crystal & space group & case & theory & surface energy [J/m2] \\
\hline
K3Na3LiAl3Ge2O12 & P1 & (01-1) surface & r2SCAN & 0.9 \\
Tl2Mn2O7 & Fd-3m & (331) surface & r2SCAN & 1.3 \\